Calculated properties

amorphous In-Ga mixed oxide with a molar In-to-Ga ratio of 2:1, O atom (bonded to 3 In and 1 Ga; 2.39 Å from the defect) at interstitial H (charge -1; as H on metal; nearest metals In at 1.8 Å, In at 2.0 Å, In at 2.1 Å, Ga at 3.2 Å and In at 3.5 Å) by LAK on r2SCAN geometries (remark: such values missed their lab check; a learned potential made the glass; usually not the lowest form at this charge) -> quadrupole coupling C_Q of ¹⁷O -2.42 MHz
clean (11̄02)-oriented α-Al₂O₃ surface, Cl atom (bonded to Si, and to Al of the surface) of intact adsorbed SiMe3Cl, adsorbed at a surface density of 0.82 × 10¹⁴ per cm² by HSE06 ΔSCF on r2SCAN+rVV10 geometries (remark: not checked against measurements; at best metastable, as a reacted form is lower) -> core-level Cl 2p3/2 binding-energy shift (relative to Cl bonded to Si in gaseous SiMe3Cl) 0.21 eV
ferroelectric orthorhombic HfO₂, vacancy–lanthanum defect pair (Vac_O–La_Hf), most favourable atomic arrangement for each defect charge by HSE06 (remark: the supercell may bias an open shell's anisotropy; not checked against measurements) -> transition level above the valence band top at a hydrostatic volume change of -1.5% (+1/0) 3.959 eV, transition level above the valence band top at a hydrostatic volume change of +1.5% (+1/0) 3.952 eV, transition level above the valence band top at -2% biaxial strain in the (001) plane (+1/0) 4.001 eV, transition level above the valence band top at +2% biaxial strain in the (001) plane (+1/0) 3.923 eV, transition level above the valence band top at -1% strain under uniaxial stress along [100] (+1/0) 3.927 eV, transition level above the valence band top at +1% strain under uniaxial stress along [100] (+1/0) 3.978 eV
V_O near the SiO₂/Al₀.₂₅Ga₀.₇₅N interface on the polar faces of Al₀.₂₅Ga₀.₇₅N, 2.7 Å into amorphous SiO₂ from interface 2 (N face, (0001̄), of Al₀.₂₅Ga₀.₇₅N), site bonded to 2 Si by HSE06 (remark: one site in one model; includes a wider rearrangement of the stack; not converged with the cell's size; this method missed its lab check) -> effective correlation energy U (charge +1) -1.77 eV
an extra Co atom in amorphous MgSiO3, charge -1, Fermi level at mid-gap, mean over cells' lowest sites by DD-PBE0 on r2SCAN geometries (remark: not checked against measurements; a learned potential made the glass; the glass settled further in some cells) -> solution energy (against a free Co atom) 1.32 eV
dissociation of adsorbed CH₃CCC(CH₃)O into adsorbed CH₃CCCCH₃ and O on the Co/Si-terminated CoSi₂(110) surface by rev-vdW-DF2 (remark: not checked against measurements) -> reaction energy (each species adsorbed separately) -0.79 eV
monoclinic Ga₂O₃, zinc–iron defect pair (Zn_Ga–Fe_Ga), charge 0, spin 2, on the Ga site with 4 O at a mean 1.84 Å and the Ga site with 6 O at a mean 2.00 Å, about C1 symmetry, nucleus: O with 3 Ga at 1.88 to 2.12 Å and 1 Fe at 1.99 Å, 1.99 Å from the atom with the most spin by HSE06 -> principal ¹⁷O hyperfine value (smallest in size) -6.49 MHz, principal ¹⁷O hyperfine value (middle in size) -7.98 MHz, principal ¹⁷O hyperfine value (largest in size) -11.1 MHz, core-polarization part of the isotropic ¹⁷O hyperfine coupling 0.83 MHz
S substituting for Ni at the coincidence interface of NiAl(110) with N-terminated wurtzite AlN(000-1), one solute atom per 0.93 nm², matched at 8:11 surface cells, rotated by 12.4°, AlN strained by 3.7% and -2.7% by PBEsol (remark: the same calculation in r2SCAN missed its lab check; an idealized interface, with no sites tried inside the AlN; the conductor would break within itself first) -> Rice-Wang change in the work of separation per solute atom (negative if embrittling) (solute on the NiAl fracture surface) -0.61 eV
4H-CSi [#186], fluorine–gallium defect pair (Fᵢ–Ga_Si), polytype 4H, total charge Q = 0, local symmetry Cs by RPBE at r2SCAN's lattice -> bond length F-C (at the defect) 1.480 Å
HfZrO4 [Pc], Au on Hf's site, polar orthorhombic phase, Hf and Zr in alternate (001) planes, charge -2, spin 1/2, about C1 symmetry, nucleus: Hf with 7 O at 2.05 to 2.26 Å, 3.68 Å from the atom with the most spin by r2SCAN on HSE06 geometries -> net spin on the atom (in its Voronoi cell) 0.003 electrons
elementary step Co(CO)₄* → Co(CO)₃* + CO* on the Co/Si termination of CoSi(100) in the presence of 13.7 preadsorbed Si atoms/nm², 1.17 nm² surface supercell by harmonic transition-state theory on RPBE//rev-vdW-DF2 (remark: the saddle has no imaginary mode on a rigid slab; the surface itself rearranges; may be too fast, as any rise to the separated fragments isn't counted) -> log10 of the reaction probability per collision from the gas (300 °C) -2.5
bare tetragonal SrTiO3(001), SrO-ended, ordered monolayer of the amine C10H6F17N (R-NH2 → RNH2*, R = 1H,1H,2H,2H-perfluorodecyl) by r2SCAN+rVV10 on rev-vdW-DF2 geometries (remark: this kind of calculation missed its lab check) -> packing density with the lowest energy per molecule (out of 1.65, 2.2 and 3.3) 1.65 molecules/nm²
reactant complex of the gas-phase protolysis MoH2(EtCp)2 + HCOOH → MoH2(EtCp)(HCOO) + EtCpH, singlet; EtCpH: 1-ethylcyclopentadiene by r2SCAN-D4//ωB97X-D3(BJ) (remark: not checked against measurements) -> enthalpy at 298 K relative to the separated reactants -41.5 kJ/mol
2H-MoSe₂, chromium interstitial by r2SCAN+rVV10 -> Bader charge of the Cr atom (defect charge +2) 1.18 e, Bader charge of the Cr atom (defect charge +1) 1.01 e
amorphous In-Ga oxide (In:Ga = 3:1), O atom (of a hydroxyl; neighbours In at 2.13 Å (which has 6 O), Ga at 2.20 Å (5 O), In at 2.25 Å (6 O); H at 0.974 Å; 0.97 Å from the defect) at interstitial H (charge +1; as a hydroxyl; nearest metals Ga at 2.2 Å, In at 2.6 Å, In at 2.6 Å, In at 2.7 Å and In at 2.7 Å) by r²SCAN (remark: not checked against measurements; a learned potential made the glass; without the cell's charged background, about 0.2 eV higher per unit of positive charge; with the core hole its sign may differ) -> initial-state O 1s binding-energy shift (relative to its element's mean in the defect-free film) 1.13 eV, initial-state O 1s binding-energy shift (relative to the same atom without the defect) 1.38 eV
H–I bond scission in adsorbed HI to give adatoms on oxygen-precovered Ru(0001) (11.8 O atoms/nm²), 1.02 nm² surface supercell by rev-vdW-DF2 (remark: this method missed its lab check on clean surfaces' barriers; any barrier to entering the layer is left out; the saddle is mainly another motion than the bond's breaking) -> energy of the transition state relative to the gas-phase reactant -0.33 eV
hydroxylated (1̄11) face of monoclinic-phase ZrO₂ bearing 4.5 bridging OH groups per square nanometer, surface Zr atom (bonded to 6 O and H; 1.6 Å below the adsorbate-free surface's top heavy atom) beside intact adsorbed SiHMe3, adsorbed at a surface density of 0.75 × 10¹⁴ per cm² by r2SCAN ΔSCF on r2SCAN+rVV10 geometries (remark: its lab check passed, but had no case like this; its calibration, in a metal, may not carry over; less sure for a transition metal in a compound) -> core-level Zr 3d5/2 binding energy (from the vacuum level of the adsorbate-free surface, calibrated to one measured line) 185.83 eV
Si₂Zr [#63], C49 structure with c < a < b, stretched along [100], all other stresses fully relaxed by RPBE (remark: the same calculation in r2SCAN missed its lab check; in r2SCAN an instability sets in before the peak) -> ideal tensile strength (first peak of the true stress) 22.0 GPa
(101) face of alpha-cristobalite SiO₂ carrying 4.9 hydroxyls per square nanometre as single silanols, C atom (in C2H6O2Sb; bonded to 3 H and C) of the adsorbed product of the step O-Sb(OEt)2* + H2O → O-Sb(OH)(OEt)* + EtOH (earlier: Sb(OEt)3 binds at O-H and loses OEt as EtOH), adsorbed at a surface density of 0.61 × 10¹⁴ per cm² by HSE06 ΔSCF on r2SCAN+rVV10 geometries (remark: its lab check passed, but had no case like this; the product may have lower forms; less sure, as electrons probably drifted into a level that the hole pulls down) -> core-level C 1s binding energy (from the vacuum level of the adsorbate-free surface, calibrated to one measured line) 290.57 eV
atomic F adlayer on Al-terminated Ni₂Al₃(101̄1), 1.21 nm² surface supercell by RPBE//rev-vdW-DF2 (remark: not checked against measurements; the surface itself rearranges; at best metastable in rev-vdW-DF2; may be far too high, as forms that rebuild the surface were set aside) -> mean formation energy per adsorbate (16.5 per nm², against F2(g)) -4.09 eV
the reaction AlI3* → AlI2* + I* on Al/Ni-terminated NiAl(110) precovered with 3.7 (Cp) per nm², 1.64 nm² cell by rev-vdW-DF2 (remark: this method missed its lab check on clean surfaces' barriers; the barrier may be too high, as the path starts above the reactants' lowest state; the saddle has no imaginary mode on a rigid slab; any barrier to entering the layer is left out) -> energy of the transition state relative to the gas-phase reactant 0.11 eV
amorphous In-Zn mixed oxide with a molar In-to-Zn ratio of 1:5, Zn atom (bonded to 5 O; to 4 O without the defect; 3.70 Å from the defect) at an O vacancy with one H 2.6 Å away (charge +1; as H on metal; the missing O was bonded to 1 In and 3 Zn; the metals nearest to the vacant site are Zn at 2.4 Å, Zn at 2.6 Å, Zn at 2.7 Å, In at 2.9 Å and Zn at 3.1 Å) by r²SCAN (remark: such values missed their lab check; a learned potential made the glass; includes a lasting rearrangement of the glass) -> quadrupole coupling C_Q of ⁶⁷Zn -23.6 MHz, field-gradient asymmetry η 0.04
the aqueous oxidation of the Si-Si bond of Si(OH)-Si at a corner of a ten-atom cage cut from silicon and capped with H, as on a (111) face (a cluster model of silicon) by ClO⁻, 3 further explicit waters, etchant at 1 mol/L, one-step oxidation by ωB97M-V/SMD//B3LYP-D4 (remark: this method missed its lab check; the change with temperature is unreliable; only the oxidant's O transfer was searched, and its Cl transfer may be much faster) -> Gibbs energy barrier at 80 °C (largest rise from the reactants or any minimum reached first) 47.8 kJ/mol, log10 of the Eyring rate per bond in s⁻¹ (80 °C, 1 mol/L of etchant) 5.8
non-crystalline In–Ga–Zn oxide with [In]:[Ga]:[Zn] = 5:1:3, O atom (bonded to 3 In and 1 Zn; 2.70 Å from the defect) at an O vacancy (charge +2; the missing O was bonded to 2 In and 2 Zn; nearest metals In at 2.1 Å, Zn at 2.4 Å, In at 2.6 Å, Zn at 2.8 Å and Zn at 2.8 Å) by LAK on r2SCAN geometries (remark: such values missed their lab check; a learned potential made the glass; includes a lasting rearrangement of the glass) -> quadrupole coupling C_Q of ¹⁷O 2.19 MHz
amorphous In-Zn oxide (In:Zn = 1:1), O atom (bonded to 3 In and 1 Zn; 3.03 Å from the defect) at an O vacancy holding two H (charge +2; as one H on metal and a hydroxyl; the missing O was bonded to 3 In; nearest metals In at 1.9 Å, In at 2.3 Å, In at 2.7 Å, Zn at 3.3 Å and Zn at 3.4 Å) by r²SCAN (remark: not checked against measurements; a learned potential made the glass; includes a lasting rearrangement of the glass; without the cell's charged background, about 0.2 eV higher per unit of positive charge; with the core hole its sign may differ) -> initial-state O 1s binding-energy shift (relative to its element's mean in the defect-free film) 0.15 eV, initial-state O 1s binding-energy shift (relative to the same atom without the defect) 0.07 eV
lone Pd ad-atom on W(100) by transition-state theory on PBEsol with r2SCAN+rVV10's prefactor (remark: the same calculation in r2SCAN+rVV10 missed its lab check on barriers) -> rate per path of hopping in the easiest direction (25 °C) 0.085 s⁻¹, rate per path of hopping in the easiest direction (100 °C) 41 s⁻¹, rate per path of hopping in the easiest direction (250 °C) 47000 s⁻¹, rate per path of hopping in the easiest direction (400 °C) 2.3e+06 s⁻¹
polar orthorhombic (Pca21) Hf0.5Zr0.5O2 with Sr on 3.12% of the cation sites and compensating vacancies on 1.56% of the O sites, (111) film at -1% biaxial strain, one quasi-random Zr16Hf15SrO63 cell, uniform polarization reversal through the tetragonal structure by r2SCAN+rVV10 (remark: this method missed its lab check; real films switch at far lower fields) -> intrinsic coercive field from the path's steepest slope (forward) 11.0 MV/cm, intrinsic coercive field from the path's steepest slope (backward) 8.3 MV/cm
S₂W, PKA on the S sublattice, polytype 2H, knock-on atom with 3 bonds to W, 150-atom box at 0 K, r2SCAN+rVV10 cell parameters, knock-on direction roughly 3° from [0001̄] and 128° away from heading toward a bonded neighbor, W atom 4.7 Å ahead lying 0.2 Å off the launch axis, initial kinetic energy 9.09 eV, one simulation by r2SCAN molecular dynamics -> potential energy over the perfect crystal's (at 42.52 fs) 8.16 eV, potential energy over the perfect crystal's (at 58.44 fs) 8.32 eV, potential energy over the perfect crystal's (at 90.29 fs) 7.42 eV, potential energy over the perfect crystal's (at 132.76 fs) 8.32 eV, potential energy over the perfect crystal's (at 196.1 fs) 8.13 eV, potential energy over the perfect crystal's (at 296.95 fs) 7.40 eV
aqueous reaction C2H8O2Si2 (SMILES C[Si]1(C)O[SiH2]O1) + H3PO4 → Si(CH3)2(OSiH2OH)(OP(O)(OH)2), purely implicit solvation in pure water, undissociated molecules at 1 M by DLPNO-CCSD(T)/CBS//B3LYP-D4 plus ωB97M-V/SMD solvation (remark: checked against only a few measurements) -> Gibbs energy of reaction at 25 °C -88.6 kJ/mol
wurtzite GaN [P63mc], Mn on Ga's site next to interstitial F, charge -1, spin 2, about Cs symmetry, nucleus: Ga with 4 N at 1.94 to 1.96 Å, 3.2 Å from the atom with the most spin by HSE06 (remark: the isotropic part lacks core polarization) -> isotropic ⁶⁹Ga hyperfine coupling a 16.8 MHz, axial ⁶⁹Ga hyperfine coupling b (A∥ = a + 2b) 1.17 MHz
cubic AsGa, tin-for-arsenic substitution, charge 0, spin 1/2, about C1 symmetry, nucleus: As with 4 Ga at 2.45 to 2.47 Å, 4.05 Å from the atom with the most spin by DD-PBE0 on HSE06 geometries (remark: probably depends on the cell's size; sensitive to the k-mesh) -> quadrupole coupling eQVzz/h of ⁷⁵As 14.8 MHz, net spin on the atom (in its Voronoi cell) 0.048 electrons
non-crystalline In–Ga–Zn oxide with [In]:[Ga]:[Zn] = 5:1:6, In atom (with a share of the trapped electrons; neighbours O at 2.08, 2.20, 2.24 and 2.25 Å; nearest metal Zn at 2.71 Å; 2.08 Å from the defect) at an O vacancy (charge 0; the missing O was bonded to 3 In and 1 Zn; nearest metals Zn at 1.6 Å, In at 2.1 Å, In at 2.3 Å, In at 2.8 Å and In at 2.9 Å) by r²SCAN (remark: not checked against measurements; a learned potential made the glass; with the core hole its sign may differ) -> initial-state In 1s binding-energy shift (relative to its element's mean in the defect-free film) 0.01 eV, initial-state In 1s binding-energy shift (relative to the same atom without the defect) 0.07 eV